DFT results

pristine monoclinic ZrO$_{2}$($\bar{1}$11), surface O atom (bonded to H and 2 Zr; 0.1 Å above the adsorbate-free surface's top heavy atom) beside reacted H2Se (split into HSe (on Zr) and H (on O)), coverage 0.75 per nm² / r2SCAN on r2SCAN+rVV10 geometries (remark: other products may be lower) / Bader charge on O in the ground state: -1.32 e / Bader charge on core-ionised O, counting the hole's positive charge: -0.82 e
Si(100)-(2×1) with one NH$_{2}$ and one H coadsorbed on each dimer in a non-alternating arrangement along the row, O atom (in CO2; bonded to C) of reacted CO2 (inserted into a surface Si-Si bond), coverage 0.85 per nm² / r2SCAN on r2SCAN+rVV10 geometries (remark: other products may be lower; less sure, as electrons probably drifted into a level that the hole pulls down) / Bader charge on core-ionised O, counting the hole's positive charge: -0.68 e / adsorbate Bader electron gain in the core-hole state (overstates charge transfer): 0.47
β-Si3N4(0001) with 6.0 NH2 and 6.0 NH per nm², O atom (in a molecule with no bond to the surface; bonded to C; one of 6 alike) of intact adsorbed dicobalt hexacarbonyl tert-butylacetylene, coverage 0.67 per nm² / r2SCAN on r2SCAN+rVV10 geometries / Bader charge on O in the ground state: -1.16 e / max–min spread in initial-state O 1s chemical shifts among like atoms: 0.21 eV
hafnon (HfSiO$_{4}$), hydrogen at an interstitial site next to a substitutional titanium impurity at the hafnium site, charge +1 / r2SCAN / atoms-in-molecules (AIM) charge of one oxygen atom 1.3 Å from the defect's center: -1.46 e / atoms-in-molecules (AIM) charge of one oxygen atom 1.8 Å from the defect's center: -1.45 e / atoms-in-molecules (AIM) charge of one oxygen atom 1.9 Å from the defect's center: -1.45 e / atoms-in-molecules (AIM) charge of one oxygen atom 2.2 Å from the defect's center: -1.46 e / atoms-in-molecules (AIM) charge of one oxygen atom 2.5 Å from the defect's center: -1.44 e / atoms-in-molecules (AIM) charge of one oxygen atom 2.8 Å from the defect's center: -1.42 e
Ge(100)-(2×1) with one OH and one H coadsorbed on each dimer in a non-alternating arrangement along the row, surface O atom (bonded to Ge, and to Si of the adsorbate; 0.1 Å above the adsorbate-free surface's top heavy atom) beside the adsorbed product of the step O-H* + SiCl4 → O-SiCl3* + HCl, coverage 0.78 per nm² / r2SCAN on r2SCAN+rVV10 geometries (remark: the product may have lower forms) / Bader charge on O in the ground state: -1.46 e / Bader charge on core-ionised O, counting the hole's positive charge: -0.86 e
clean diamond(100) in the symmetric-dimer (2×1) structure, O atom (bonded to C, and to C of the surface; accepting an H bond from O) of intact adsorbed acetylacetone (enol), coverage 0.99 per nm² / r2SCAN on r2SCAN+rVV10 geometries (remark: at best metastable, as a reacted form is lower) / Bader charge on O in the ground state: -1.07 e / Bader charge on core-ionised O, counting the hole's positive charge: -0.64 e / adsorbate Bader electron gain in the core-hole state (overstates charge transfer): 0.42
alpha-quartz SiO$_{2}$, sodium at an interstitial site next to a substitutional aluminum impurity at the silicon site, charge 0 / r2SCAN / atoms-in-molecules (AIM) charge of one oxygen atom 1.4 Å from the defect's center: -1.63 e / atoms-in-molecules (AIM) charge of one oxygen atom 1.5 Å from the defect's center: -1.64 e / atoms-in-molecules (AIM) charge of one oxygen atom 2.6 Å from the defect's center: -1.62 e / atoms-in-molecules (AIM) charge of one silicon atom 2.7 Å from the defect's center: 3.25 e / atoms-in-molecules (AIM) charge of one silicon atom 2.8 Å from the defect's center: 3.25 e / atoms-in-molecules (AIM) charge of one oxygen atom 2.9 Å from the defect's center: -1.63 e
a-HfO$_{2}$ functionalized with OH at 6.7 groups/nm², O atom (bonded to C; one of 2 alike) of intact adsorbed Co(CO)3(NO), coverage 0.84 per nm² / r2SCAN on r2SCAN+rVV10 geometries (remark: one small patch, and a learned potential made the glass) / Bader charge on O in the ground state: -1.13 e / max–min spread in initial-state O 1s chemical shifts among like atoms: 0.15 eV
Mo(110), with half a layer of O in threefold hollows (2×1), O atom (in C9H21O3Ti; bonded to C and Ti; one of 2 alike) of reacted Ti(OiPr)4 (split into C9H21O3Ti (on Mo and O) and C3H7O (on Mo)), coverage 0.55 per nm² / r2SCAN on r2SCAN+rVV10 geometries (remark: other products may be lower) / Bader charge on O in the ground state: -1.11 e / Bader charge on core-ionised O, counting the hole's positive charge: -0.69 e / adsorbate Bader electron gain in the core-hole state (overstates charge transfer): 0.54 / max–min spread in initial-state O 1s chemical shifts among like atoms: 0.12 eV
BN in F-43m, Mg on B's site next to O on N's site, charge 0, atom: O with 3 B at 1.58 Å and 1 Mg at 1.81 Å, part of the defect / r2SCAN / ground-state Bader charge of O: -1.59 e
ordered Hf$_{0.5}$Zr$_{0.5}$O$_{2}$ in Pc, no. 7, hydrogen at an interstitial site next to a substitutional strontium impurity at the hafnium site, polar orthorhombic phase, Hf and Zr in alternate (001) planes, charge -1 / r2SCAN / atoms-in-molecules (AIM) charge of one oxygen atom 1.2 Å from the defect's center: -1.36 e / atoms-in-molecules (AIM) charge of one oxygen atom 2.1 Å from the defect's center: -1.35 e / atoms-in-molecules (AIM) charge of one oxygen atom 2.3 Å from the defect's center: -1.33 e / atoms-in-molecules (AIM) charge of one oxygen atom 2.5 Å from the defect's center: -1.30 e / atoms-in-molecules (AIM) charge of one zirconium atom 2.7 Å from the defect's center: 2.65 e / avg. Bader charge (2 O sites, 2.9 Å from defect center): -1.33 e
tetragonal SrTiO$_{3}$, substitutional vanadium impurity at the titanium site, charge +1, atom: O with 1 V at 1.79 Å, 1 Ti at 2.15 Å and 4 Sr at 2.70 to 2.85 Å, 1.8 Å from the defect / r2SCAN / ground-state Bader charge of O: -1.18 e / shift in the QTAIM atomic charge of O from its value in the defect-free crystal: 0.13 e
amorphous Si2N2O with 1.7 NH2, 3.4 OH and 3.4 NH per nm², O atom (in O2; bonded to O; accepting an H bond from N) of reacted O3 (split into O2 (on Si) and H2NO (with NH2 from the slab, with no bond to the surface)), coverage 0.85 per nm² / r2SCAN on r2SCAN+rVV10 geometries (remark: one small patch, and a learned potential made the glass; the surface is metastable, as it has a lower form; other products may be lower; less sure, as electrons probably drifted into a level that the hole pulls down) / Bader charge on core-ionised O, counting the hole's positive charge: -0.16 e / adsorbate Bader electron gain in the core-hole state (overstates charge transfer): 0.43
hydroxylated wz-ZnO(0001) (5.6 μ-OH nm⁻²), O atom (in C4H10AlO; bonded to C and Al, and to Zn of the surface) of the adsorbed product of the step O-H* + AlMe2(OiPr) → O-AlMe(OiPr)* + CH4, coverage 0.92 per nm² / r2SCAN on r2SCAN+rVV10 geometries (remark: the slab has an unscreened polarization field; the product may have lower forms) / Bader charge on O in the ground state: -1.34 e / Bader charge on core-ionised O, counting the hole's positive charge: -0.79 e / adsorbate Bader electron gain in the core-hole state (overstates charge transfer): 0.20
clean InP(110), O atom (bonded to Ru, and to In of the surface; one of 2 alike) of intact adsorbed RuO4, coverage 0.68 per nm² / r2SCAN on r2SCAN+rVV10 geometries (remark: partly dissociated, with a bond stretched by over 18%; at best metastable, as a reacted form is lower) / Bader charge on O in the ground state: -0.82 e / max–min spread in initial-state O 1s chemical shifts among like atoms: 0.05 eV
an extra O atom in amorphous Zr41Si11N48, in one cell, at the highest saddle of the easiest endless path, with nearby atoms Zr 2.01, Zr 2.04, Zr 2.14 Å away / r2SCAN (remark: a learned potential made the glass) / Bader atomic charge q(O): -1.35 e / estimated partial volume per O atom: 8.8 Å3 / O-induced change in total cell magnetization: 0.87 Bohr magnetons / largest displacement of any host atom (here Si): 0.57 Å
amorphous InGaZnO4 with 6.9 OH per nm², surface O atom (bonded to Ga and In, and to Hf of the adsorbate; 0.3 Å below the adsorbate-free surface's top heavy atom) beside the adsorbed product of the step O-Hf(NEtMe)3* + H2O → O-Hf(NEtMe)2(OH)* + HNEtMe (earlier: Hf(NEtMe)4 binds at O-H and loses NEtMe as HNEtMe), coverage 0.86 per nm² / r2SCAN on r2SCAN+rVV10 geometries (remark: one small patch, and a learned potential made the glass; the surface is metastable, as it has a lower form; the product may have lower forms) / Bader charge on O in the ground state: -1.27 e / Bader charge on core-ionised O, counting the hole's positive charge: -0.78 e
clean (010) surface of β-Ga$_{2}$O$_{3}$, surface O atom (bonded to 2 Ga, and to B of the adsorbate; 0.2 Å above the adsorbate-free surface's top heavy atom) beside reacted BCl3 (split into BCl2 (on Ga and O) and Cl (on Ga)), coverage 0.73 per nm² / r2SCAN on r2SCAN+rVV10 geometries (remark: the surface is metastable, as it has a lower form; other products may be lower) / Bader charge on O in the ground state: -1.42 e / Bader charge on core-ionised O, counting the hole's positive charge: -0.87 e
hydroxylated α-Al$_{2}$O$_{3}$(0001) termination with 15.3 μ-OH/nm², O atom (in Cl3HOW; bonded to H and W; accepting an H bond from O) of the adsorbed product of the step O-WCl4* + H2O → O-WCl3(OH)* + HCl (earlier: WCl5 binds at O-H and loses Cl as HCl), coverage 0.73 per nm² / r2SCAN on r2SCAN+rVV10 geometries (remark: the product may have lower forms) / Bader charge on O in the ground state: -1.13 e / Bader charge on core-ionised O, counting the hole's positive charge: -0.76 e / adsorbate Bader electron gain in the core-hole state (overstates charge transfer): 0.24
bixbyite In$_{2}$O$_{3}$ in Ia$\bar{3}$, no. 206, substitutional titanium impurity at the indium site next to a substitutional nitrogen impurity at the oxygen site, charge 0, on the In site with 6 O at 2.13 to 2.23 Å / r2SCAN / atoms-in-molecules (AIM) charge of one oxygen atom 3.2 Å from the defect's center: -1.29 e / atoms-in-molecules (AIM) charge of one oxygen atom 3.5 Å from the defect's center: -1.28 e / atoms-in-molecules (AIM) charge of one oxygen atom 3.6 Å from the defect's center: -1.28 e / atoms-in-molecules (AIM) charge of one indium atom 3.6 Å from the defect's center: 1.93 e / avg. Bader charge (2 O sites, 3.7 Å from defect center): -1.29 e / atoms-in-molecules (AIM) charge of one oxygen atom 3.8 Å from the defect's center: -1.29 e
MgO(111) after surface hydroxylation, with 13.1 OH/nm² in bridging positions, surface O atom (bonded to 3 Mg, and to W of the adsorbate; 0.4 Å above the adsorbate-free surface's top heavy atom) beside intact adsorbed WF6, coverage 1.09 per nm² / r2SCAN on r2SCAN+rVV10 geometries (remark: at best metastable, as a reacted form is lower; a bond of the surface opens) / Bader charge on O in the ground state: -1.23 e / Bader charge on core-ionised O, counting the hole's positive charge: -0.77 e
Ir(111), with a quarter layer of O in fcc hollows (2×2), O atom (bonded to H and C, and to Ir of the surface; donating an H bond to O) of intact adsorbed tBuOH, coverage 0.98 per nm² / r2SCAN on r2SCAN+rVV10 geometries / Bader charge on O in the ground state: -1.15 e / Bader charge on core-ionised O, counting the hole's positive charge: -0.77 e / adsorbate Bader electron gain in the core-hole state (overstates charge transfer): 0.31
bare (110)-oriented tantalum surface, O atom (bonded to H and C, and to 2 Ta of the surface) of intact adsorbed EtOH, coverage 0.81 per nm² / r2SCAN on r2SCAN+rVV10 geometries (remark: at best metastable, as a reacted form is lower) / Bader charge on O in the ground state: -1.32 e / Bader charge on core-ionised O, counting the hole's positive charge: -0.96 e / adsorbate Bader electron gain in the core-hole state (overstates charge transfer): 0.59
0.25 ML O(hcp)/Ru(0001)-(2×2), surface O atom (bonded to 3 Ru, and to W of the adsorbate; 0.1 Å above the adsorbate-free surface's top heavy atom) beside intact adsorbed WCl5, coverage 0.99 per nm² / r2SCAN on r2SCAN+rVV10 geometries / Bader charge on O in the ground state: -0.99 e / Bader charge on core-ionised O, counting the hole's positive charge: -0.71 e
bare (111)-oriented palladium surface, O atom (in CO; bonded to C) of reacted Mo(CO)6 (split into C5MoO5 (on Pd) and CO (on Pd)), coverage 0.95 per nm² / r2SCAN on r2SCAN+rVV10 geometries (remark: other products may be lower) / Bader charge on O in the ground state: -1.10 e / Bader charge on core-ionised O, counting the hole's positive charge: -0.71 e / adsorbate Bader electron gain in the core-hole state (overstates charge transfer): 0.91
hexagonal La$_{2}$O$_{3}$ in P$\bar{3}$m1, no. 164, lanthanum vacancy next to a substitutional hafnium impurity at the lanthanum site, charge 0, on the O site with 4 La at 2.37 to 2.45 Å / r2SCAN / atoms-in-molecules (AIM) charge of one oxygen atom 4.1 Å from the defect's center: -1.36 e / atoms-in-molecules (AIM) charge of one oxygen atom 4.5 Å from the defect's center: -1.33 e / atoms-in-molecules (AIM) charge of one oxygen atom 5.2 Å from the defect's center: -1.41 e
cubic Y$_{2}$O$_{3}$, substitutional zirconium impurity at the yttrium site, charge -1, on the Y site with 6 O at 2.25 to 2.33 Å / r2SCAN / avg. Bader charge (3 O sites, 2.1 Å from defect center): -1.44 e / atoms-in-molecules (AIM) charge of one oxygen atom 2.2 Å from the defect's center: -1.46 e / atoms-in-molecules (AIM) charge of one oxygen atom 2.3 Å from the defect's center: -1.46 e / atoms-in-molecules (AIM) charge of one oxygen atom 2.7 Å from the defect's center: -1.45 e / net Bader charge of one yttrium atom located 3.5 Å from the center of the defect, for the lower-valued of 2 kinds of site there: 2.09 e / mean net Bader charge of 4 yttrium atoms located 3.5 Å from the center of the defect (algebraically higher of 2 site types there): 2.19 e